tetragonal Zn5CuTi4 (P4/mmm) was studied in r²SCAN, where its second-order elastic constant C11 equals 198 GPa, its second-order elastic constant C12 equals 59.9 GPa, its second-order elastic constant C13 equals 94.1 GPa, its second-order elastic constant C33 equals 169 GPa, its second-order elastic constant C44 equals 108 GPa and its second-order elastic constant C66 equals 49.0 GPa. BiFeCr2O8 (C2/m) was studied in r2SCAN+U, where its second-order elastic constant C46 equals 3.5 GPa. cubic MgSc3C (Pm-3m) was studied in r²SCAN, where its second-order elastic constant C11 equals 174 GPa, its second-order elastic constant C12 equals 45.0 GPa and its second-order elastic constant C44 equals 66.5 GPa. orthorhombic SnTi5 (Cmmm) was studied in r²SCAN, where its second-order elastic constant C44 equals 76.3 GPa, its second-order elastic constant C55 equals 116 GPa and its second-order elastic constant C66 equals 74.3 GPa. Within r²SCAN, Li9Ge4 (Cmcm) is found to have a second-order elastic constant C44 of 23.7 GPa, a second-order elastic constant C55 of 23.6 GPa and a second-order elastic constant C66 of 25.7 GPa. Within r²SCAN, monoclinic Be2MgSe3 (Cc) is found to have a second-order elastic constant C44 of 35.1 GPa, a second-order elastic constant C55 of 29.6 GPa, a second-order elastic constant C66 of 38.9 GPa, a second-order elastic constant C15 of 12.2 GPa, a second-order elastic constant C25 of -9.3 GPa and a second-order elastic constant C35 of -0.5 GPa. Within r²SCAN, orthorhombic Ga3AuZr4 (Pmm2) is found to have a second-order elastic constant C11 of 131 GPa, a second-order elastic constant C12 of 125 GPa, a second-order elastic constant C13 of 94.3 GPa, a second-order elastic constant C22 of 185 GPa, a second-order elastic constant C23 of 75.5 GPa and a second-order elastic constant C33 of 243 GPa. orthorhombic In6MgSc5 (Immm) was studied in r²SCAN, where its second-order elastic constant C11 equals 124 GPa, its second-order elastic constant C12 equals 51.3 GPa, its second-order elastic constant C13 equals 29.7 GPa, its second-order elastic constant C22 equals 109 GPa, its second-order elastic constant C23 equals 53.4 GPa and its second-order elastic constant C33 equals 122 GPa. orthorhombic V4CAs2 (Pbam) was studied in r²SCAN, where its second-order elastic constant C11 equals 360 GPa, its second-order elastic constant C12 equals 131 GPa, its second-order elastic constant C13 equals 105 GPa, its second-order elastic constant C22 equals 278 GPa, its second-order elastic constant C23 equals 63.9 GPa and its second-order elastic constant C33 equals 223 GPa. orthorhombic ZnAu2Ag3 (Cmmm) was studied in r²SCAN, where its second-order elastic constant C44 equals 33.1 GPa, its second-order elastic constant C55 equals 38.1 GPa and its second-order elastic constant C66 equals 51.7 GPa. Within r²SCAN, orthorhombic Pt2MgCaP2 (Pmc21) is found to have a second-order elastic constant C11 of 130 GPa, a second-order elastic constant C12 of 41.1 GPa, a second-order elastic constant C13 of 45.8 GPa, a second-order elastic constant C22 of 301 GPa, a second-order elastic constant C23 of 115 GPa and a second-order elastic constant C33 of 255 GPa. VSb(PO4)2 (P21/m) was studied in r2SCAN+U, where its second-order elastic constant C46 equals 4.4 GPa. Within r²SCAN, La(SeO3)F (P21/c) is found to have a second-order elastic constant C44 of 34.0 GPa, a second-order elastic constant C55 of 24.6 GPa, a second-order elastic constant C66 of 14.1 GPa, a second-order elastic constant C15 of -3.6 GPa, a second-order elastic constant C25 of -10.3 GPa and a second-order elastic constant C35 of -7.4 GPa. CuAuSeS3 (P21/m) was studied in r²SCAN, where its second-order elastic constant C46 equals 7.4 GPa. Ca5In4Ga (P4/mmm) was studied in r²SCAN, where its second-order elastic constant C11 equals 53.8 GPa, its second-order elastic constant C12 equals 28.7 GPa, its second-order elastic constant C13 equals 32.9 GPa, its second-order elastic constant C33 equals 50.0 GPa, its second-order elastic constant C44 equals 41.0 GPa and its second-order elastic constant C66 equals 40.1 GPa. Within r²SCAN, monoclinic ZrGaF5 (P21/c) is found to have a second-order elastic constant C46 of -18.7 GPa.